1. Pd₂SeTe, 2D form: MACE-MPA-0 (machine-learned potential) E_form -0.22 eV atom⁻¹
2. CuAu-ordered GaAlAs2 (space group P-4m2), -1.5% biaxial strain in the (001) plane, other dimensions held: rSCAN conduction-band effective mass 0.16 m_0